DFT results

With r2SCAN+rVV10, we obtain for the band of the in-plane vibration of H bonded to three Mo (mixed with the up-and-down vibration of H bonded to three Mo; the higher in wavenumber of 2 such; one mode per cell) at the reacting site after the step N2H4 → NHNH2* + H* (N2H4 dissociates at a bond to H) on Mo(110) bearing 0.5 ML O at threefold hollow sites in a (2×1) arrangement (simulation cell of 1.1 nm²) (remark: not checked against measurements; the product may have lower forms) an IR intensity per cell from the dynamic dipole normal to the surface of 0.9 km/mol.
With r2SCAN on HSE06 geometries, we obtain for W on Hf's site next to interstitial H in HfZrO4 (space group Pc) (polar orthorhombic phase, Hf and Zr in alternate (001) planes, charge 0, spin 1/2, about C1 symmetry, nucleus: Hf with 7 O at 2.04 to 2.28 Å, 3.82 Å from the atom with the most spin) (remark: hardly checked against measurements for such a metal; the isotropic part lacks core polarization) a Hf-177 isotropic HFCC of 6.71 MHz and a ¹⁷⁷Hf anisotropic hyperfine parameter b (A∥ = a + 2b) of 0.46 MHz.
With PBEsol on r2SCAN geometries, we obtain for Ge_i in amorphous AlN (in the 0 charge state, mean over the most stable site of each cell) (remark: not checked against measurements; a learned potential made the glass) a solution energy relative to bulk Ge of 1.76 eV and a dissolution energy with respect to a free Ge atom of -2.39 eV.
Calculations on a Si atom (bonded to H, and to 2 Si and 2 Ti of the surface) of intact adsorbed SiH3 on clean C54-TiSi2(001) (coverage = 0.64/nm2) with r2SCAN ΔSCF on r2SCAN+rVV10 geometries (remark: not checked against measurements; the thin slab distorts; the surface is metastable, as it has a lower form) yield a shift in Si 2p3/2 core ionisation energy (binding energy plus adsorbate-free surface work function) relative to silicon attached to 4 H in SiH4 gas of -3.32 eV, an initial-state Si 2p3/2 binding energy shift (vs. Si bound to 4 H in gaseous SiH4, work function of the adsorbate-free surface added) of 0.37 eV and a final-state (FS) term of the Si 2p3/2 CLS (ref. Si bound to 4 H in SiH4 gas, adsorbate-free surface WF added) of -3.69 eV.
With HSE06, we obtain for Ca replacing Ga in hexagonal gallium nitride (charge 0, spin 1/2, about Cs symmetry, nucleus: Ga with 4 N at 1.94 to 1.96 Å, 3.4 Å from the atom with the most spin, mean of 2 alike) (remark: the isotropic part lacks core polarization) a smallest-magnitude principal value of the ⁶⁹Ga hyperfine tensor of -4.46 MHz, a ⁶⁹Ga A-tensor eigenvalue of intermediate magnitude of -5.53 MHz and a ⁶⁹Ga A-tensor eigenvalue of largest magnitude of -6.02 MHz.
Calculations on Mg replacing Ti adjacent to a H interstitial defect in antiferrodistortive strontium titanate (charge 0, spin 1/2, about C1 symmetry, nucleus: O with 1 Ti at 2.02 Å, 1 Mg at 2.05 Å and 3 Sr at 2.77 to 2.81 Å, with the most spin) with HSE06 (remark: this charge is never the stable one; some of the distortion may be the host's own) yield an isotropic part of the ¹⁷O hyperfine tensor of -38.8 MHz, an axial component of the ¹⁷O hyperfine tensor, (A∥ − A_iso)/2 of -112 MHz, a ¹⁷O quadrupole coupling constant of -13.8 MHz, an EFG asymmetry (V_xx − V_yy)/V_zz of 0.11, a spin-up minus spin-down electron count in the atom's Voronoi cell of 0.754 electrons and a PAW-sphere s spin population of the atom of 0.010 electrons.
With r2SCAN, we obtain for interstitial Ta in MgZn7Se8 (space group F-43m) (an ordered alloy) a nearest-neighbour Ta–Se distance, charge state +5 of 2.40 Å, a nearest-neighbour Ta–Se distance, charge state +3 of 2.67 Å, a nearest-neighbour Ta–Zn distance, charge state +2 of 2.74 Å and a nearest-neighbour Ta–Zn distance, charge state +1 of 2.50 Å.
Calculations on Mn replacing Si in sinoite (disilicon dinitride oxide) (charge +1, spin 1, about C1 symmetry, nucleus: Si with 1 O at 1.61 Å and 3 N at 1.71 to 1.77 Å, 3.07 Å from the atom with the most spin, mean of 2 alike) with HSE06 (remark: the isotropic part lacks core polarization) yield an eigenvalue of A(²⁹Si) closest to zero of -7.05 MHz, a median-magnitude eigenvalue of A(²⁹Si) of -7.19 MHz and a largest-magnitude principal component of A(²⁹Si) of -10.4 MHz.
Calculations on a free-standing [110] nanowire (d = 0.46 nm) of platinum dialuminide (PtAl2) (space group Fm-3m) (periodic Al3Pt cell of 4 atoms, current parallel to the wire, at 300 K) with PBEsol on rescaled r2SCAN geometries (remark: not checked against measurements) yield a Sharvin conductance of 3.98 G₀, an area-normalized ballistic conductance of 1.88 ×10¹⁵ S/m², a ballistic conductance per unit area relative to bulk of 2.11 and a CRTA conductivity divided by the bulk value at identical τ of 1.59.
With HSE06 on r2SCAN geometries, we obtain for Mo_i in amorphous La2Si2O7 (+3 charge state, Fermi level at the middle of the gap, averaged over supercells using the most stable site in each) (remark: not checked against measurements; a learned potential made the glass) a dissolution energy with respect to a free Mo atom of -5.03 eV.
With RPBE//rev-vdW-DF2, we obtain for SiH3SiHSiH3 adsorbed on Si-terminated TaSi2(10-12) precovered with 9.2 Cl per nm² (1.53 nm² cell) (remark: the same calculation in rev-vdW-DF2 missed its lab check on clean surfaces; the surface itself rearranges; the layer rearranges into a higher form than its reference, and a lower one may exist; an adsorbate has partly split; an adsorbed state may be short-lived; the layer has a lower arrangement that the search missed; may include a further rebuilding of the surface; the layer is metastable) a change in adsorbate binding energy from the clean surface (positive = weakened, negative = strengthened) of 2.27 eV.
With PBEsol, we obtain for the band of the Al-O stretch of OH bonded to Al (mixed with the bend of OH bonded to Al; 3 modes per cell) at the reacting site before the step O-H* + Hf(NMe2)4 → O-Hf(NMe2)3* + HNMe2 on AlN(10-10), with one OH on each top Al and one H on each top N (0.9 nm² cell) an intensity-weighted harmonic frequency ΣI_iω_i/ΣI_i of 760 cm-1.
Calculations on randomly distributed Cu_Ni substitutional defects in nickel monoaluminide (NiAl) (space group Pm-3m) (24% of Ni sites, equivalent to 11.8 per 100 total lattice sites, no thermal vibrations, isotropic average) with LDA + Kubo-Greenwood on PBEsol geometries yield a residual resistivity ρ_0 of 6.1 micro-ohm cm and a ratio of residual resistivity ρ_0 to defect content of 0.52 μΩ cm per % of sites.
With r2SCAN molecular dynamics, we obtain for one impact of a neutral 50 eV Ar atom on aminated monoclinic HfO2(001), with 3.8 bridging NH2 and 3.8 bridging OH per nm², after adding 3.8 HF per nm² (projectile launched perpendicular to the surface, aimed to miss fluorine at height 0.3 Å by 0.12 Å and hafnium at depth 0.8 Å by 1.94 Å, 0 K substrate, negative depths lie above the highest host atom) (remark: the total energy wasn't well conserved; one trajectory, not a mean) a potential energy change at 30 fs of 21.69 eV, a potential energy change at 61.1 fs of 27.95 eV, a potential energy change at 97.1 fs of 28.91 eV, a potential energy change at 110.6 fs of 25.00 eV, a potential energy change at 124.1 fs of 24.55 eV and a potential energy change at 151.1 fs of 20.04 eV.
With r2SCAN, we obtain for an In atom (bonded to 4 O; to 6 O without the defect; 2.71 Å from the defect) at an O vacancy holding one H (charge -1; as H on metal; the missing O was bonded to 4 In; nearest metals In at 1.6 Å, In at 2.0 Å, In at 2.3 Å, In at 2.7 Å and In at 3.8 Å) in a-In–Ga–Zn–O with cation ratio In:Ga:Zn = 4:1:1 (remark: such values missed their lab check, which had only other elements; a learned potential made the glass; it may ionize in a larger cell; metals trap two of the electrons, and in HSE06 such forms are almost never as stable as charge +1) a ¹¹⁵In C_Q of -165 MHz and an electric-field-gradient (EFG) asymmetry η of 0.81.
Calculations on a Ru atom (bonded to 5 C, and to 2 W of the surface) of intact adsorbed tricarbonyl(1,3-cyclohexadiene)ruthenium on adsorbate-free W(110) (coverage = 0.88/nm2) with r2SCAN+rVV10 (remark: partly dissociated, with a bond stretched by over 18%) yield a distance from Ru to its nearest bonded C neighbour of 1.88 Å, a maximum Ru–C bond length of 2.38 Å, a closest Ru–W contact distance to the surface of 2.55 Å, a maximum Ru–W bond distance to the substrate of 2.96 Å and a height h above the top non-H atom of the adsorbate-free slab of 2.2 Å.